First-principles data

[HISS] a Ge dangling bond (backed by two Si and one Ge) with added NH2 near the interface of SiO2 on relaxed Si0.5Ge0.5(001), 0.9 Å into the Si0.5Ge0.5 from interface 1 (remark: one site in one model; the site was built around H, so may be tight; a lower structure may be missing; the passivant also bonds to other atoms; its rebonding leaves an atom further out short of a bond; not checked against measurements): binding energy (positive if bound) relative to a free NH2 radical, charge +1 before and after = 3.56 eV, binding energy (positive if bound) relative to a free NH2 radical, Fermi level at the VBM of Si0.5Ge0.5 = 3.25 eV
[DFT-HSE06] a C dangling bond (backed by three Si) with added NH2 near the interface of Al2O3 on 4H-SiC(0001), 1.1 Å into the 4H-SiC from interface 2, the C face, (000-1), of 4H-SiC against Al2O3 (remark: one site in one model; the site was built around H, so may be tight; a lower structure may be missing; the passivant also bonds to other atoms; its depth differs with its charge; not checked against measurements): binding energy (positive if bound) relative to a free NH2 radical, charge 0 before and after = 2.17 eV, binding energy (positive if bound) relative to a free NH2 radical (Fermi level at the VBM of 4H-SiC) = 2.17 eV, binding energy (positive if bound) relative to a free NH2 radical (Fermi level at mid-gap of 4H-SiC) = 1.87 eV, binding energy (positive if bound) relative to a free NH2 radical (Fermi level at the CBM of 4H-SiC) = 0.30 eV
[HISS] Si_2O≡Si• dangling bond with added NH2, near the Al2O3/Si(001) interface, at a depth of 0.6 Å in Si, measured from interface 2 between its lower (001) face and Al2O3 (remark: one site in one model; the site was built around H, so may be tight; a lower structure may be missing; the passivant also bonds to other atoms; not checked against measurements): binding energy (positive if bound) relative to a free NH2 radical, charge 0 before and after = 4.41 eV, binding energy relative to the gas-phase NH2 radical (positive when bound), Fermi energy at the VBM of Si = 4.00 eV, Eb relative to an isolated NH2 radical (positive if bound), EF at midgap of Si = 4.41 eV, binding energy of NH2 relative to the free radical (positive = bound), Fermi energy at the Si conduction band edge = 3.78 eV
[HISS] Si dangling bond (backed by two Si and one O) with added NH2 near the interface of HfO2/SiO2 on Si(001), at a depth of 0.5 Å in Si, measured from interface 4 between its lower (001) face and SiO2 (remark: one site in one model; the site was built around H, so may be tight; a lower structure may be missing; its depth differs with its charge; not checked against measurements): binding energy (positive if bound) relative to a free NH2 radical, charge 0 before and after = 4.37 eV, binding energy relative to the gas-phase NH2 radical (positive when bound), Fermi energy at the VBM of Si = 4.02 eV, Eb relative to an isolated NH2 radical (positive if bound), EF at midgap of Si = 4.37 eV, binding energy of NH2 relative to the free radical (positive = bound), Fermi energy at the Si conduction band edge = 4.37 eV